Simulation summary

Formula; Case; Method; Remark; Result
β-Si3N4(0001) surface terminated with 6.0 Si-H and 6.0 NH groups per nm²; reaction Si-H* + HfCl4 → Si-Cl* + HfHCl3, 1.50 nm² supercell; r²SCAN+rVV10; -; final-state (FS) bond length of the new Si–Cl bond 2.09 Å
Si0.5Ge0.5(100)-(2×1), with one Cl on each dimer atom; etch step (*Ge)(*GeCl)(*Si)SiCl + HCl(g) → (*Ge)(*GeCl)SiCl2 + *SiH (HCl breaking the Si-Si back bond), 1.22 nm² cell; r²SCAN+rVV10; one random arrangement of the alloy; "d_Si-Cl (new bond, product) 2.05 Å; d_Si-H (new bond, product) 1.49 Å"
hydroxylated low-quartz SiO2(0001) with 9.7 geminal Si-OH per nm²; etch step (*O)2SiF(OH) + HCl(g) → (*O)SiClF(OH) + *OH (HCl breaking the Si-O back bond), 1.44 nm² surface cell; r²SCAN+rVV10; -; "d_Si-Cl (new bond, product) 2.03 Å; d_O-H (new bond, product) 0.96 Å"
Si(100)-(2×1) passivated with one Cl per dimer atom (two per dimer); etch step (*Si)2(*SiCl)SiCl + Cl2(g) → (*Si)(*SiCl)SiCl2 + *SiCl (Cl2 breaking the Si-Si back bond), 1.18 nm² surface cell; r²SCAN+rVV10; -; "length of the new Si-Cl bond in the product (shorter of two) 2.08 Å; length of the new Si-Cl bond in the product (longer of two) 2.12 Å"